First-principles data

TiIn3 (I4/mmm) by r2SCAN+rVV10 => density of electronic states g(E) within roughly 0.2 eV on either side of the Fermi level 0.479 states/eV per atom, average Fermi velocity 4.811 10⁵ m/s
SrPtZn2Si (I4mm) by rMS-RPBEl (remark: doubtful: it includes the strain energy of another functional's geometry) => heat of formation -0.49 eV atom⁻¹